{"compound": "silicon-I", "system": "carbon at an interstitial site next to carbon on a lattice site, charge -1, spin 1/2, about C2v symmetry, nucleus: Si with 4 Si at 2.34 to 2.36 Å, 5.49 Å from the atom with the most spin, mean of 4 alike", "method": "r2SCAN on HSE06 geometries", "remark": "the isotropic part lacks core polarization", "isotropic ²⁹Si hyperfine coupling a [MHz]": -10.5, "axial ²⁹Si hyperfine coupling b (A∥ = a + 2b) [MHz]": -0.92}